First-principles data

At the r2SCAN+rVV10 level, Np3 Pb2 S8 in C2/m shows a volume per atom of 28.3 Å^3/atom.

At the r²SCAN level, RbNa2VO4 in I-42m shows a computed band gap of 4.25 eV.